SevenNet-l3i5 (machine-learned potential) predicts that HgZnSeTe (space group Pmm2) (on the lattice of CdZnSeTe) has a K_0 of 45 GPa.
DFT-PBEsol predicts that triclinic Cd2CuC10N4O8H14Cl4 (space group P-1) has a K_0 of 18 GPa.